Computed values

The (001) surface of monoclinic K2VBr6 in C2/m (5.9 Å film) was studied in hybrid DFT (HSE06), where its mean distance to the nearest neighbour equals 2.666 Å, its distance between the film's outermost nuclei equals 3.123 Å and its shortest distance between two atoms equals 2.437 Å.

The (001) surface of triclinic FeCo4Ni7 in P-1 (6.0 Å film) was studied in DFT (r2SCAN), where its mean distance to the nearest neighbour equals 2.422 Å, its distance between the film's outermost nuclei equals 4.000 Å and its shortest distance between two atoms equals 2.397 Å.

Within DFT (r2SCAN), the (100) surface of monoclinic Ag4Cu3 in C2/m (9.4 Å film) is found to have a mean distance to the nearest neighbour of 2.579 Å, a distance between the film's outermost nuclei of 7.749 Å and a shortest distance between two atoms of 2.435 Å.

A sheet of GaTeSiAs in P3m1 (1 layer) was studied in HSE06+D3, where its mean distance to the nearest neighbour equals 2.454 Å, its height between the outermost atoms equals 4.761 Å and its lattice constant a equals 3.848 Å.

Within DFT (r2SCAN), the (11-20) surface of trigonal SrPtPdO6 in P312 (7.8 Å film) is found to have a mean distance to the nearest neighbour of 1.965 Å, a distance between the film's outermost nuclei of 7.131 Å and a shortest distance between two atoms of 1.825 Å.

Within DFT (r2SCAN), the (110) surface of Ta5WC6 in C2/m (8.9 Å film) is found to have a mean distance to the nearest neighbour of 2.075 Å, a distance between the film's outermost nuclei of 8.047 Å and a shortest distance between two atoms of 1.982 Å.

The (001) surface of rock-salt thulium antimonide (12.2 Å film) was studied in DFT (PBEsol), where its mean distance to the nearest neighbour equals 3.058 Å, its distance between the film's outermost nuclei equals 9.418 Å and its shortest distance between two atoms equals 3.054 Å.

Within DFT (PBEsol), the (010) surface of orthorhombic TlHgCl3 in Pnma (6.4 Å film) is found to have a mean distance to the nearest neighbour of 2.581 Å, a distance between the film's outermost nuclei of 6.090 Å and a shortest distance between two atoms of 2.322 Å.

Within DFT (r2SCAN), the (110) surface of LiGaSi in F-43m (10.3 Å film) is found to have a mean distance to the nearest neighbour of 2.495 Å, a distance between the film's outermost nuclei of 8.874 Å and a shortest distance between two atoms of 2.424 Å.

The (001) surface of PbTe2 in Pa-3 (11.4 Å film) was studied in DFT (r2SCAN), where its mean distance to the nearest neighbour equals 2.882 Å, its distance between the film's outermost nuclei equals 8.926 Å and its shortest distance between two atoms equals 2.746 Å.

The (001) surface of monoclinic Rb2ZrCl2I4 in C2/m (12.8 Å film) was studied in DFT (r2SCAN), where its mean distance to the nearest neighbour equals 2.905 Å, its distance between the film's outermost nuclei equals 10.07 Å and its shortest distance between two atoms equals 2.421 Å.

Within DFT (r2SCAN), the (110) surface of cubic ScPtPdIn in F-43m (6.9 Å film) is found to have a mean distance to the nearest neighbour of 2.737 Å, a distance between the film's outermost nuclei of 4.971 Å and a shortest distance between two atoms of 2.659 Å.

The (100) surface of orthorhombic LaSeCl in Pnma (11.3 Å film) was studied in hybrid DFT (HSE06), where its mean distance to the nearest neighbour equals 2.969 Å, its distance between the film's outermost nuclei equals 10.34 Å and its shortest distance between two atoms equals 2.847 Å.

The (100) surface of SrLa7 in Immm (9.2 Å film) was studied in DFT (r2SCAN), where its mean distance to the nearest neighbour equals 3.573 Å, its distance between the film's outermost nuclei equals 8.292 Å and its shortest distance between two atoms equals 3.412 Å.

The (11-20) surface of Ca2AuO2Br in R-3m (7.5 Å film) was studied in hybrid DFT (HSE06), where its mean distance to the nearest neighbour equals 2.213 Å, its distance between the film's outermost nuclei equals 6.348 Å and its shortest distance between two atoms equals 1.992 Å.

The (010) surface of monoclinic V2Se3 in Cm (5.2 Å film) was studied in DFT (PBEsol), where its mean distance to the nearest neighbour equals 2.387 Å, its distance between the film's outermost nuclei equals 3.852 Å and its shortest distance between two atoms equals 2.279 Å.